DFT results

* triclinic MoO₃·H₂O (P1): r²SCAN+D4 energy of formation -1.65 eV per atom [measured: MoO3(H2O) (phase not stated): formation enthalpy = -1075 kJ/mol (298 K)]